When the (11-20) surface of CdBiSb (P3m1) (6.4 Å film) is calculated with r2SCAN (remark: doubtful: it includes the strain energy of another functional's geometry), the surface formation energy is 0.37 J m-2.

When the (11-20) surface of rhombohedral InAl4AsSb4 (R3m, #160) (6.5 Å thick) is calculated with r2SCAN+D3(BJ)-ATM, the electron affinity is 4.76 eV.

When Ru_Se (site 1 of 2) in ε-InSe (1 out of 16) is calculated with PET-OMat-S (machine-learned potential) (remark: doubtful: it includes the strain energy of another functional's geometry), the substitutional energy is 4.30 eV.

When Ti_W in D019 WCo3 (1 out of 6) is calculated with PBEsol+DMFT, the maximum long-time d-shell magnetic moment in the paramagnetic phase is 0.231 Bohr magnetons and the largest instantaneous d-shell magnetic moment is 1.613 Bohr magnetons.

When monoclinic InGaAl8As8Sb2 (Pm, #6) is calculated with MACE-MPA-0+D3(BJ) (machine-learned potential), the enthalpy of formation is -0.30 eV/atom.

When a nanosheet of monoclinic HfZrS2Te2 (P2/m, #10) (2 ML) is calculated with r2SCAN+D3(BJ)-ATM, the cleavage energy is 0.29 J m-2.

We ran r2SCAN on trigonal Sr3As2 (P-3m1, #164) (remark: doubtful: it relaxed to a cell whose proportions differ from the given one's by over 8%; without LO-TO splitting) and found that its highest optical phonon frequency at Γ is 167 cm^-1.

When rhombohedral CsCrTe2 (R3m, #160) is calculated with MS-B86bl, the highest spin moment of any atom is 3.289 Bohr magnetons.